Simulation summary

We ran DD-RSH-CAM on interstitial C in ordered In0.5Al0.5P in No. 115 (remark: a lower state may be missing; a charge may not be stable; this method missed its lab check) and found that its E(+/2+) - E_VBM is 0.20 eV, its E_CBM - E(+/2+) is 2.17 eV, its E(2−/−) - E_VBM is 2.34 eV and its E_CBM - E(2−/−) is 0.04 eV.

We ran G0W0@r²SCAN + r²SCAN relaxation energies on Ti at the Zn position in ordered ZnSe0.25S0.75 in No. 215 (ordered alloy) (remark: less sure for a partly filled d or f shell; the host's gap may be too narrow; not converged with the cell's size; not checked against measurements) and found that its E(+/2+) - E_VBM is 1.16 eV.

We ran r²SCAN with HSE06 band edges on Nb at the Ga position in ordered Ga0.125Al0.875N in No. 8 (ordered alloy) (remark: less sure for a partly filled d or f shell; the host's gap may be too narrow) and found that its E(+/2+) - E_VBM is 2.87 eV, its E_CBM - E(+/2+) is 2.36 eV, its E(0/+) - E_VBM is 3.61 eV, its E_CBM - E(0/+) is 1.62 eV, its E(−/0) - E_VBM is 5.07 eV and its E_CBM - E(−/0) is 0.16 eV.

When interstitial Mo in rhombohedral BaO3Ti is calculated with HSE (remark: a lower state may be missing; less sure for a partly filled d or f shell; the host's gap is unsure; this method missed its lab check), the E(+/2+) - E_VBM is 3.16 eV, the E_CBM - E(+/2+) is 1.00 eV, the E(−/+) - E_VBM is 3.70 eV and the E_CBM - E(−/+) is 0.46 eV.

When the N–Ti complex (N_O–Ti_In) in cubic In2O3 (energetically preferred configuration in each charge state) is calculated with HSE (remark: not checked against measurements), the E(2+/3+) - E_VBM is 1.08 eV.

We ran r²SCAN on the Te–Te complex (Te_Si–Te_Si) in Si-I (total magnetic moment 1 μB for q = +1 and 0 μB for q = 0) (remark: depends on the cell's size; this method missed its lab check) and found that its E(0/+) - E_VBM is 0.71 eV and its E_CBM - E(0/+) is 0.06 eV.

We ran HISS on Sc on Si's site next to vanadium (V, which isn't a vacancy) on Si's site in 4H-SiC in P63mc (on the quasi-cubic site of Si and the quasi-cubic site of Si, net spin 1 μB at charge +1 and 0 μB at charge 0, in a metastable form at charge 0) (remark: this method missed its lab check) and found that its E(0/+) - E_VBM is 0.32 eV and its E_CBM - E(0/+) is 3.36 eV.

We ran DD-RSH-CAM on Rh at the Nb position in ferroelectric LiNbO3 (remark: less sure for a partly filled d or f shell; a charge may not be stable; the carriers may be the host's own) and found that its E(2+/3+) - E_VBM is 1.71 eV and its E_CBM - E(2+/3+) is 4.48 eV.

We ran G0W0@r²SCAN + r²SCAN relaxation energies on interstitial Au in ordered Hf0.5Zr0.5O2 in No. 65 (remark: a lower state may be missing; spin-orbit coupling matters here, and is left out; less sure for a partly filled d or f shell; an unsure finite-size correction; the carriers may be the host's own; a charge may not be stable; the host's gap may be too narrow; not converged with the cell's size; not checked against measurements) and found that its E(4+/5+) - E_VBM is 0.74 eV.

When the Cd–H complex (Cd_Ga–H_i) in cubic GaP (energetically preferred configuration in each charge state) is calculated with r²SCAN (remark: the pair may not be bound; not checked against measurements), the E(2−/0) - E_VBM is 1.66 eV, the pressure dependence of the (0/-2) level above EV, d(ET − EV)/dP is -17 meV/GPa and the linear pressure coefficient of E_CBM − ε(0/-2) is -2 meV/GPa.

We ran DD-r²SCAN on N at the O position in HfO4Si in No. 141 (total magnetic moment 1 μB for q = 0 and 0 μB for q = -1) and found that its E(−/0) - E_VBM is 3.48 eV and its E_CBM - E(−/0) is 5.11 eV.

We ran HSE on Nb at the Ge position in cristobalite-like GeSe2 in No. 122 (remark: less sure for a partly filled d or f shell; the host's gap may be too narrow; this method missed its lab check) and found that its E(0/+) - E_VBM is 0.80 eV, its E_CBM - E(0/+) is 1.65 eV, its E(2−/0) - E_VBM is 1.80 eV and its E_CBM - E(2−/0) is 0.64 eV.

When Cl on N's site beside Cl on N's site in free-standing monolayer h-BN is calculated with r²SCAN+rVV10 + SOC (remark: the same atoms are lower as another defect; such values missed their lab check), the E(−/0) - E_VBM is 4.06 eV and the charge-state transition energy E(0/-1) on the absolute vacuum scale is -1.98 eV.

When the B–Hf complex (B_Al–Hf_Al) in w-AlN (energetically preferred configuration in each charge state) is calculated with r²SCAN (remark: the spin is unsure; not checked against measurements), the E(−/0) - E_VBM is 4.45 eV, the pressure dependence of the (0/-1) level above EV, d(ET − EV)/dP is 43 meV/GPa and the linear pressure coefficient of E_CBM − ε(0/-1) is -1 meV/GPa.

When Ru at the Si position in zircon-type O4SiZr is calculated with G0W0@r²SCAN + r²SCAN relaxation energies (remark: less sure for a partly filled d or f shell; an unsure finite-size correction; the carriers may be the host's own; a charge may not be stable; the host's gap may be too narrow; not converged with the cell's size; not checked against measurements), the E(4−/3−) - E_VBM is 6.54 eV.

We ran r²SCAN on interstitial W in monoclinic HfO2 in P21/c (net spin 0 μB at charge +6 and 1 μB at charge +5) (remark: an unsure charge correction; this method missed its lab check) and found that its E(5+/6+) - E_VBM is 0.36 eV and its E_CBM - E(5+/6+) is 4.23 eV.